anatase-type TiO₂ with Ti-site co-doping by 1 Ga and 1 Sb per 16 formula units, minimum-energy configuration found, unstressed, SG Pm, ideal anatase axes a ≤ b, single-domain, T = 0 K, clamped strain / r²SCAN+rVV10 with PBEsol's Born charges and ε∞ (remark: this method missed its lab check) / average static dielectric constant: 41.6 / static κ along the a axis: 50.1 / b-axis static k value: 50.4 / total (ionic + electronic) dielectric constant in the c direction: 24.2
amorphous In-Ga-Zn oxide (In:Ga:Zn = 1:4:1), O atom (bonded to 1 In and 2 Ga; 3.49 Å from the defect) at interstitial H (charge +1; as a hydroxyl; nearest metals Zn at 2.4 Å, In at 2.7 Å, In at 2.8 Å, Zn at 2.9 Å and Ga at 3.2 Å) / LAK on r²SCAN geometries (remark: such values missed their lab check; a learned potential made the glass) / ¹⁷O C_Q: 4.45 MHz
Al₅W in P6₃22, No. 182, vacancy–N complex (V_Al–Nᵢ), Al vacancy at the 6g site / r2SCAN meta-GGA (remark: not checked against measurements; probably only metastable against splitting into two defects) / formation energy relative to the most stable N site in the extreme Al-rich limit, where a native defect has zero formation energy: 2.16 eV / formation energy relative to the most stable N site in the extreme W-rich limit, where a native defect has zero formation energy: 1.63 eV / defect formation energy relative to the lowest-energy N site, with chemical potentials halfway between their extremes: 1.90 eV
an antiparallel bilayer of GaSe-type InS on ZrSe2 in AbC AccA stacking, sites lettered from the bottom, anions in capitals, strained to a common lattice / DFT-LDA (remark: not checked against measurements) / valence band maximum with respect to the top-surface vacuum level: -5.816 eV / CB edge position vs. top vacuum level: -5.420 eV
ferroelectric Pca2_1 Hf₀.₅Zr₀.₅O₂(001) film sandwiched between Mo(110) electrodes under short-circuit conditions, 8 cation planes thick, ordered alloy, bcc Mo strained to fit the film, single domain, polarization counted from cubic fluorite, with Ge in place of all the outermost cations at its top interface, polarized toward the top interface / r²SCAN+rVV10 (remark: not checked against measurements) / bulk value of the average out-of-plane cation–anion polar shift: 0.29 Å
a (111) superlattice of rock-salt MgO and ZnO, 2 and 2 cation planes in turn, stress-free, space group R-3m, pseudocubic axes a ≤ b ≤ c / PBEsol on r²SCAN+rVV10 geometries (remark: this method missed its lab check) / clamped-ion permittivity ε∞,a: 4.08 / ε∞ along b: 4.08 / optical-frequency dielectric constant for E ∥ c: 4.08
Si(100)-(2×1)-H with singly H-terminated dimer atoms, reaction Si-H* + Sb(OEt)3 → Si-Sb(OEt)2* + EtOH (ligand exchange on a hydrogen-ended surface), 1.18 nm² surface cell / ωB97M-V//r²SCAN+rVV10 (remark: not checked against measurements; includes a rearrangement after desorption) / overall energy barrier including desorption (largest rise from any state to a later one): 1.11 eV
reaction Ru(chd)(CO)3* → Ru(cyclo[CH2CHCHCHCHCH])(CO)3* + H* on Al-terminated RuAl(100) precovered with 22.3 Ru per nm², 1.61 nm² cell, chd: 1,3-cyclohexadiene / RPBE//rev-vdW-DF2 (remark: the program warned about an electronic state; the layer rearranges into a higher form than its reference, and a lower one may exist; the search may have missed a lower arrangement of the layer; further bonds break past the saddle) / transition-state energy relative to the gas-phase reactant: -1.86 eV